DFT results

Calculations on CoCN2 in P6_3/mmc, hexagonal ((0001) biaxial strain, ε = -2%) with PET-OMAD-S (machine-learned potential) yield a softest optical mode frequency at q = 0 (negative if unstable) of 97.61 1/cm.
With HSE06 hybrid DFT, we obtain for MgSnO3 in R32, rhombohedral an E_f of -2.16 eV per atom.
Calculations on YAgSn in F-43m, cubic with HSE06 hybrid DFT (remark: without LO-TO splitting) yield a highest optical phonon frequency at Γ of 164 1/cm.
Calculations on KLiSO4 in F-43m, cubic with HSE06 hybrid DFT yield a theoretical min. direct gap of 6.576 eV.
Calculations on ZrTiSi in Ima2 with rSCAN yield an E_f of -0.73 eV per atom.
With PET-OMAD-S (machine-learned potential), we obtain for V2C in R-3m, rhombohedral (remark: doubtful: the cell is unstable against strain in DFT) a stiffness matrix element C11 of 399.5 GPa, a stiffness matrix element C12 of 99.77 GPa, a stiffness matrix element C13 of 155.8 GPa, a stiffness matrix element C33 of 309.6 GPa and a stiffness matrix element C44 of -30.05 GPa.
With DFT (PBEsol), we obtain for Zr3Cu4Si2 in P-62m, hexagonal an E_f of -0.59 eV per atom.
With HSE06 hybrid DFT, we obtain for Cu3Sc3SiSe8 in P-4, tetragonal ((001) biaxial strain, ε = -3.6%) a softest optical mode frequency at q = 0 (negative if unstable) of 34.57 1/cm.
Calculations on Mn3Co4Ge in I4/mmm, tetragonal ((100) biaxial strain, ε = -0.8%) with HSE06 hybrid DFT (remark: doubtful) yield an elastic strain energy of 1.110 meV atom⁻¹ and a direction-averaged in-plane stress σip (positive for tension) of -1.903 GPa.
With PET-OMat-S (machine-learned potential), we obtain for Sr2Ni3 in P-3m1, trigonal a V/N of 24.6 A^3/atom.
With DFT-LDA, we obtain for Mo3S4SeTe in Cm, monoclinic a V/N of 18.8 A^3/atom.
With r2SCAN meta-GGA, we obtain for Ru2RhNiAl4 in Pmm2, orthorhombic (ε_[100] = -3%, uniaxial) an electron-phonon coupling constant λ of 0.097 and an electron MFP at 300 K of 37.97 nm.
Calculations on TaPt2 in Immm (at 6 GPa) with HSEsol yield a DOS within ~0.2 eV of EF of 0.390 states/eV per atom and an average Fermi velocity of 7.937 10⁵ m/s.
With DFT (PBEsol), we obtain for TiRhP in F-43m, cubic a theoretical energy band gap of 0.81 eV.
Calculations on TaMn in Pm-3m, cubic with r2SCAN meta-GGA yield an E_f of -0.13 eV per atom.
Calculations on MgCdSSe in P3m1, trigonal ((0001) biaxial strain, ε = +2%) with DFT (PBEsol) (remark: doubtful) yield a relative permittivity εr (electronic contribution, averaged over directions) of 5.525 and a polarization-averaged long-wavelength refractive index of 2.351.